Simulation summary

Fe2ZnAl (space group I-4m2), (100) surface, 3.6 Å film | HSE06 | work function 3.80 eV
tetragonal Hf2PdCu2 (space group #127), (1 0 0) facet, 6.8 Å film | r2SCAN+D3(BJ)-ATM | work function 3.83 eV
Ba2Pt3, (110) film, about 7 Å thick, with Ag for the outermost Pt | rev-vdW-DF2 | work function 3.09 eV
RuRh, (10-11)-cut slab, about 9 Å thick ({20-21} on the underlying hexagonal axes), with Co for the outermost Rh | r2SCAN | work function 4.59 eV
cubic NiSb2 (space group #205), (0 0 1) facet, 12.4 Å film | r2SCAN+rVV10 | work function 4.08 eV
W3Te4, (10-11)-cut slab, about 14 Å thick | PBEsol | work function 4.79 eV
hexagonal TaCo6Ge6 (space group #191), (10-11) facet, 3.7 Å film | PBEsol | work function 4.73 eV
orthorhombic Y2GaSi2 (space group #71), (1 0 0) facet, 4.0 Å film | r2SCAN+D3(BJ) | work function 3.35 eV
Mn2Ga5, (100)-cut slab, about 9 Å thick, with Sn for the outermost Ga | PBEsol | work function 4.19 eV
triclinic CuCo2As2O8 (space group #2), (0 0 1) facet, 12.4 Å film | PBEsol | work function 6.04 eV
tetragonal MgZr2Mo (space group #123), (1 1 0) facet, 7.2 Å film | r2SCAN+SOC | work function 4.08 eV
tetragonal Hf4NbN4 (space group #87), (0 0 1) facet, 4.5 Å film | HSEsol | work function 2.79 eV
tetragonal LaNi2GeSb (space group #129), (1 1 0) facet, 4.3 Å film | HSE06 (remark: doubtful) | work function 4.14 eV
tetragonal CaPd4Sn2 (space group #140), (1 0 1) facet, 14.5 Å film | LDA | work function 4.20 eV
AgSb2Te4 (space group R-3m), sheet, 1 layer | r2SCAN | work function 4.89 eV
tetragonal BaCu2GaS4 (space group #121), (1 0 0) facet, 6.3 Å film | r2SCAN+D3(BJ)-ATM+SOC | work function 5.30 eV
HfAuN, (010)-cut slab, about 10 Å thick (on the ordered crystal's own axes) | TM | work function 3.98 eV
TiZn3, (0001) film, about 8 Å thick | PBEsol | work function 4.06 eV
NiCu3, (001) film, about 13 Å thick ({10-10} on the underlying hexagonal axes) | r2SCAN | work function 4.80 eV
rhombohedral RuRh2Pd (space group #166), (11-20) facet, 4.0 Å film | r2SCAN+SOC | work function 4.39 eV
orthorhombic Hf3Pd2NiGaAl2 (space group #38), (0 1 0) facet, 12.2 Å film | r2SCAN | work function 4.09 eV
VIrGa, (10-10)-cut slab, about 12 Å thick (on the ordered crystal's own axes), with Si for the outermost Ga | HSE06 (remark: doubtful) | work function 4.31 eV
VRuCoGa (space group P4mm), (110) surface, 4.2 Å film | rev-vdW-DF2 | work function 5.04 eV
rhombohedral Sn2Se3 (space group #167), (0001) facet, 13.0 Å film | PBEsol | work function 4.71 eV